Calculated properties

Ba2Sb in I4/mmm (-1% uniaxial strain along [110]) was studied in DFT-HSE06 (remark: doubtful), where its electronic DOS in a window of about ±0.2 eV centered on the Fermi energy equals 0.384 states/eV per atom.

CaPdGe in P63/mmc was studied in r²SCAN+SOC, where its electronic DOS in a window of about ±0.2 eV centered on the Fermi energy equals 0.492 states/eV per atom.

IrCu2Al4 in Cmmm was studied in DFT-PBEsol, where its electronic DOS in a window of about ±0.2 eV centered on the Fermi energy equals 0.238 states/eV per atom, its polycrystalline shear modulus in the Voigt-Reuss-Hill approximation equals 88.04 GPa, its VRH Young's modulus equals 220.2 GPa, its Hill-averaged Poisson ratio equals 0.251, its polycrystalline longitudinal sound velocity equals 6.102 km/s and its speed of sound (shear waves, polycrystal) equals 3.519 km/s.

Within rev-vdW-DF2, V4W in R-3m (at 12 GPa) is found to have an electronic DOS in a window of about ±0.2 eV centered on the Fermi energy of 1.340 states/eV per atom.

Within DFT-PBEsol, MgAgZn2Se4 in I-42m (remark: doubtful: the average over energy may be far from the value at the Fermi level itself, and can even change the other way) is found to have an electronic DOS in a window of about ±0.2 eV centered on the Fermi energy of 0.565 states/eV per atom.

Within DFT-r2SCAN, V2Mo3 in R-3m is found to have an electronic DOS in a window of about ±0.2 eV centered on the Fermi energy of 0.585 states/eV per atom.

Within TM, Sc2AsO in R-3m is found to have an electronic DOS in a window of about ±0.2 eV centered on the Fermi energy of 0.430 states/eV per atom and a mean Fermi speed of 4.362 10⁵ m/s.

Within TM, hcp Ti (-1% uniaxial strain along [11-20]) is found to have an electronic DOS in a window of about ±0.2 eV centered on the Fermi energy of 1.036 states/eV per atom, a mean Fermi speed of 2.855 10⁵ m/s, an elastic strain energy of 1.204 meV/atom and an axial stress under uniaxial loading (tensile positive) of -1.529 GPa.

ordered YTe0.5S0.5 in R3m was studied in WC (remark: doubtful: the average over energy may be far from the value at the Fermi level itself, and can even change the other way), where its electronic DOS in a window of about ±0.2 eV centered on the Fermi energy equals 0.184 states/eV per atom.

CaNi2Si in P63/mmc was studied in HISS, where its electronic DOS in a window of about ±0.2 eV centered on the Fermi energy equals 0.367 states/eV per atom.

Within DFT (LDA), Zr2As in I4/mmm is found to have an electronic DOS in a window of about ±0.2 eV centered on the Fermi energy of 0.625 states/eV per atom.

Within DFT-r2SCAN, NiCuIn in F-43m is found to have an electronic DOS in a window of about ±0.2 eV centered on the Fermi energy of 0.505 states/eV per atom, a mean Fermi speed of 7.463 10⁵ m/s, a free-carrier plasma energy averaged over all directions of 7.120 eV and an orientation-averaged ρλ product of 7.883 10⁻¹⁶ Ω m².

Within r²SCAN+SOC, La2AsTe in R-3m (-1% biaxial strain in the (11-20) plane) is found to have an electronic DOS in a window of about ±0.2 eV centered on the Fermi energy of 0.435 states/eV per atom, a mean Fermi speed of 5.481 10⁵ m/s, an elastic strain energy of 2.393 meV/atom and a direction-averaged in-plane stress σip (positive for tension) of -1.217 GPa.

Within DFT (LDA), YPdZn2Al in Imm2 is found to have an electronic DOS in a window of about ±0.2 eV centered on the Fermi energy of 0.499 states/eV per atom.

MgTiZr2C in P4/mmm was studied in SCAN, where its electronic DOS in a window of about ±0.2 eV centered on the Fermi energy equals 0.573 states/eV per atom.

Pd5Ag3 in Cmmm (+0.8% uniaxial strain along [010]) was studied in rMS-RPBEl, where its electronic DOS in a window of about ±0.2 eV centered on the Fermi energy equals 0.806 states/eV per atom, its elastic strain energy equals 0.216 meV/atom and its axial stress under uniaxial loading (tensile positive) equals 0.705 GPa.